DFT results

Compound, System, Theory, Remark, Initial-state contribution to the O 1s binding energy shift from the average over O atoms in the defect-free film [eV], "O 1s binding energy shift in the initial-state approximation, relative to the same atom without the defect [eV]"
amorphous InGaZnO4 quenched at 270 K/ps, "O atom (bonded to 1 In and 2 Ga; 3.58 Å from the defect) at an O vacancy holding two H (charge 0; as two H on metals; the missing O was bonded to 2 In and 2 Zn; nearest metals Zn at 1.8 Å, Zn at 2.0 Å, In at 2.2 Å, Ga at 3.4 Å and Ga at 3.5 Å)", r2SCAN, not checked against measurements; a learned potential made the glass; includes a lasting rearrangement of the glass; with the core hole its sign may differ, 0.04, 0.28